Calculated properties

1. ZnAl (P4/nmm, No. 129): r2SCAN a-axis lattice constant 2.804 Å, c lattice constant 7.720 Å, D_calc 5.055 g cm⁻³, ⟨d_NN⟩ 2.731 Å, shortest nearest-neighbor distance 2.701 Å
2. InAl5Sb6 (Pm, No. 6), neutral missing aluminum atom (site 5 of 5), 24-atom cell, μ_i = μ_i(pure element): r2SCAN (remark: doubtful) defect formation enthalpy ΔH_f 2.8 eV
3. CuZrP2 (100) surface (P4/nmm, No. 129), 8.9 Å slab: BLYP vacuum work function 4.0 eV
4. Cu2PdGeSe4 (I-42m, No. 121): WC mean density of states in a window of roughly ±0.4 eV centred on E_F 0.564 states/eV per atom
5. Ca2Cu4SiGe (P-3m1, No. 164), zinc substitutional on copper (next to 3 Cu and 3 Si), on 1 of 16 sublattice sites: PBEsol mean density of states in a window of roughly ±0.4 eV centred on E_F 0.378 states/eV per atom
6. AgBiF5 (C2/c): PBEsol mean density of states in a window of roughly ±0.4 eV centred on E_F 0.249 states/eV per atom
7. Ni3CuAl2 (P4/mmm, No. 123), neutral missing nickel atom (next to 4 Al, 4 Cu and 6 Ni), 24-atom host supercell: LDA (remark: doubtful: the average over energy may be far from the value at the Fermi level itself, and can even change the other way) mean density of states in a window of roughly ±0.4 eV centred on E_F 0.460 states/eV per atom
8. HfZr2N (010) surface (Immm, No. 71), 8.8 Å slab: HSE06 computed bandgap 0.0 eV
9. BeZn2Hg2Te5 (Pm, No. 6): revTPSS ΔH_f -0.2 eV per atom
10. Hf2TiV2S10 (P-3m1), neutral Ti-on-V antisite, 45-atom cell: HSE06 mean density of states in a window of roughly ±0.4 eV centred on E_F 0.040 states/eV per atom, spin polarization near E_F 43.78 %, M_tot per cell 5 μB, largest on-site spin moment 1.155 μB
11. Al4Te3SSe2 (Cm, No. 8): PBEsol computed bandgap 1.3 eV
12. MgCd2SSe2 (010) surface (Cmc2_1, No. 36), 7.3 Å slab: HISS computed lowest direct band-gap energy E_dir 3.171 eV
13. SrLaIn (10-10) surface (P6_3/mmc, No. 194), 9.7 Å slab: PBEsol vacuum work function 3.3 eV
14. SrPd2Bi2 (P-1, No. 2): HSE12s mean density of states in a window of roughly ±0.4 eV centred on E_F 0.392 states/eV per atom
15. BaAg2Sb2 (Cmme, No. 67): WC mean density of states in a window of roughly ±0.4 eV centred on E_F 0.325 states/eV per atom
16. CoNi (11-20) surface (P-6m2, No. 187), 4.9 Å slab: PBEsol ⟨d_NN⟩ 2.370 Å, geometric slab thickness excluding atomic radii 3.526 Å, shortest nearest-neighbor distance 2.346 Å